Computed values

GGA-PBEsol run on monoclinic ZrO2, diffusion of interstitial copper, path: the lowest for long-range travel, charge +2 (remark: not checked against measurements) finished: diffusion barrier = 2.76 eV
r2SCAN+rVV10 run on wurtzite Al0.75Sc0.25N with 16.7% Y on the cation sublattice, (0001) film, biaxial strain ε = +2%, one Al28Sc12Y8N48 quasirandom cell, lowest-lying unconstrained +P to −P path found, 48 f.u. (remark: not checked against measurements) finished: ferroelectric switching barrier = 37.6 meV per formula unit
r²SCAN run on Al at the (11-21)[1-100] symmetric tilt grain boundary in hcp Ru, substituting for Ru on the boundary plane, one solute atom per 0.84 nm² (remark: this method missed its lab check) finished: E_seg relative to a substitutional site in bulk Ru (negative if bound) = -0.52 eV
r²SCAN run on amorphous indium gallium oxide with an atomic In:Ga ratio of 1:1, O atom (bonded to 2 In and 2 Ga at 1.86 to 2.37 Å), undefected host, quenched structure no. 4 (remark: such values missed their lab check; a learned potential made the glass) finished: ¹⁷O quadrupole coupling constant (C_Q) = 3.08 MHz, ηQ = 0.83
scalar-relativistic Hartree-Fock run on Cd–Lu pair (neutral atoms, isolated), unrestricted formalism, lowest electronic state obtained (remark: unlike r2SCAN's) finished: 2M_S at R = 0.7 Å = 5, 2M_S at R = 2.2 Å = 3
r2SCAN on HSE06 geometries run on beta-Ga2O3 [C2/m], Si on Ga's site next to interstitial O, charge 0, spin 1/2, on the Ga site with 4 O at a mean 1.84 Å, about C1 symmetry, nucleus: Ga with 6 O at 1.92 to 2.09 Å, 3.38 Å from the atom with the most spin (remark: this charge is never the stable one) finished: e²qQ/h for ⁶⁹Ga = -12.5 MHz, spin-up minus spin-down electron count in the atom's Voronoi cell = -0.001 electrons
r2SCAN + transition-state theory run on amorphous gallium zinc oxide (Ga:Zn = 5:1 in atomic ratio) with interstitial hydrogen, 174-atom cell, configuration 8 (remark: a learned potential made the glass; the activation energy is too high, to judge by measurements) finished: log10 of the defect diffusion coefficient in cm²/s at 100 °C, with the Fermi level at the CBM and trapping at charge -1 = -17.4, log10 of the defect diffusion coefficient in cm²/s at 200 °C, with the Fermi level at the CBM and trapping at charge -1 = -13.9, log10 of the defect diffusion coefficient in cm²/s at 300 °C, with the Fermi level at the CBM and trapping at charge -1 = -11.6, log10 of the defect diffusion coefficient in cm²/s at 400 °C, with the Fermi level at the CBM and trapping at charge -1 = -10.0
ωB97M-V//r2SCAN+rVV10 run on SiO2(101) (α-cristobalite, 4.9 single SiOH/nm²), reaction OH* + BuSH → SBu* + H2O (BuSH = butanethiol), A = 1.63 nm² per cell (remark: not checked against measurements) finished: ΔE_rxn (separated reactants → separated products) = 0.28 eV